DFT results

Q: What does LAK on r2SCAN geometries give for a Ga atom (bonded to 5 O; 3.77 Å from the defect) at an O vacancy holding one H (charge +1; as H on metal; the missing O was bonded to 3 In; nearest metals In at 2.1 Å, In at 2.2 Å, In at 2.4 Å, In at 3.1 Å and In at 3.2 Å) in amorphous In-Ga-Zn-O (In:Ga:Zn = 4:2:3) (remark: such values missed their lab check; a learned potential made the glass)?
A: The quadrupole coupling C_Q of ⁷¹Ga is -23.7 MHz.

Q: What does scalar-relativistic ωB97M-V give for an isolated pair of neutral Rb and Xe atoms (lowest electronic state found, relative to the separate atoms) (remark: not checked against measurements)?
A: The interaction energy (0.3 Å apart) is 11563.6 eV, the interaction energy (0.35 Å apart) is 7910.0 eV, the interaction energy (0.4 Å apart) is 5440.0 eV, the interaction energy (0.45 Å apart) is 3874.4 eV, the interaction energy (0.5 Å apart) is 2865.5 eV and the interaction energy (0.6 Å apart) is 1677.2 eV.

Q: What does r2SCAN give for a Ga atom (bonded to 4 O; 3.61 Å from the defect) at an O vacancy (charge 0; the missing O was bonded to 3 Ga; nearest metals Ga at 1.6 Å, Ga at 1.6 Å, Ga at 1.9 Å, Ga at 3.4 Å and Ga at 3.5 Å) in amorphous Ga2O3 (remark: such values missed their lab check; a learned potential made the glass)?
A: The quadrupole coupling C_Q of ⁷¹Ga is 19.7 MHz and the field-gradient asymmetry η is 0.38.

Q: What does r2SCAN give for molybdenum replacing zirconium (Mo(Zr)) in tetragonal ZrO2 (remark: this charge state isn't settled)?
A: The distance from the Mo atom to its nearest neighbour, O (charge -2) is 2.05 Å and the displacement of the Mo atom from the lattice site (charge -2) is 0.33 Å.

Task: estimate the ωB97M-V//PBE0-D3(BJ) result for the gas-phase reaction In(NCO)3 → In(NCO)2 + NCO (remark: not checked against measurements).
Answer: bond dissociation enthalpy at 298 K 344.1 kJ/mol, Gibbs energy of reaction at 298 K and 1 bar 295 kJ/mol, Gibbs energy of reaction at 500 K and 1 bar 260 kJ/mol and Gibbs energy of reaction at 700 K and 1 bar 224 kJ/mol

Q: What does r2SCAN give for O vacancy in amorphous In–Ga–Zn–O with a cation ratio In:Ga:Zn of 10:1:1 (averaged over sites, Fermi level at EC, chemical potential from ½O2) (remark: a learned potential made the glass; not checked against measurements)?
A: The formation energy (charge +2) is 2.11 eV.

Task: estimate the PBE0-D3(BJ)//ωB97X-D3(BJ) result for gaseous Mo(MeCp)(CO)2(NO) (name: dicarbonyl(methylcyclopentadienyl)(nitrosyl)molybdenum) (remark: not checked against measurements; the double hybrid and the other functionals disagree).
Answer: vertical ionization energy 7.74 eV and adiabatic ionization energy 7.48 eV

Q: What does binary-encounter-Bethe (BEB) theory on Hartree-Fock orbitals with an ωB97M-V threshold give for gaseous ZrCl4(CO) (name: carbonyltetrachlorozirconium) (remark: not checked against measurements; Hartree-Fock's electronic state may differ from DFT's)?
A: The total electron-impact ionization cross section at 12 eV is 0.0854 Å², the total electron-impact ionization cross section at 15 eV is 1.54 Å², the total electron-impact ionization cross section at 20 eV is 5.81 Å², the total electron-impact ionization cross section at 30 eV is 11.7 Å², the total electron-impact ionization cross section at 50 eV is 16.6 Å² and the total electron-impact ionization cross section at 70 eV is 17.7 Å².

Q: What does transition-state theory on r2SCAN+rVV10 give for the reaction C-H* + RuO4 → C-(RuO4·H)* at a full inhibitor layer of butyltrihydroxysilane (bound by Si(nBu)(OH)3 → SiC4H11O3* + H*; 2.8 per nm²), less one molecule per cell, on methylated amorphous SiO2 with 2.8 × 10¹⁴ Si-CH3/cm² and 1.4 × 10¹⁴ OH/cm² (SiOCH model) (supercell area 1.45 nm², p_gas = 10 Pa) (remark: not checked against measurements; one patch of a glass that a learned potential made; the slab may have a lower form; with estimated vibrations)?
A: The log10 of the net rate per site in s⁻¹, ignoring competing reactions (150 °C) is -5.6, the log10 of the net rate per site in s⁻¹, ignoring competing reactions (250 °C) is -4.7 and the log10 of the net rate per site in s⁻¹, ignoring competing reactions (350 °C) is -4.3.

Q: What does r2SCAN-D4/SMD//B3LYP-D4 give for HF2⁻-induced Si–H bond rupture in SiH(SiH3)2-H (a molecular model of silicon) in aqueous media (4 additional explicit water molecules, 1 M etchant, associative mechanism) (remark: this method missed its lab check; the change with temperature is unreliable)?
A: The log10 of the Eyring rate per bond in s⁻¹ (80 °C, 1 mol/L of etchant) is 0.8.

Q: What does ωB97M-V//ωB97X-D3(BJ) give for the gas-phase dissociation ScCl2(NEtMe)⁻ → ScCl2 + NEtMe⁻ (remark: not checked against measurements)?
A: The dissociation energy at 0 K is 4.37 eV.

Q: What does LDA give for Hf-doped wurtzite AlN with Hf on 6.25% of cation sites and charge-compensating vacancies on 2.08% of cation sites ((0001) film, +3% epitaxial strain, one Al44Hf3N48 SQS supercell) (remark: the same calculation in r2SCAN+rVV10 missed its lab check)?
A: The optical permittivity perpendicular to c is 4.76 and the optical permittivity along c is 4.99.